Calculated properties

crystal  case  method  remark  avg. F-Al ICOHP (added F bonded to 2 Al, ≥1 of them over 0.6 Å above it) [eV]  mean F–Al bond index ICOBI for added F located more than 0.6 Å below the topmost of its 2 bonded Al
AlN(0001) with three F for every four top Al atoms, after adsorption of 6.0 HF per nm²  cell area 1.00 nm²  r2SCAN+rVV10  a rebuilt layer, which a real surface needn't reach; from a provisional projection; the polar slab has an unscreened field  -4.74  0.35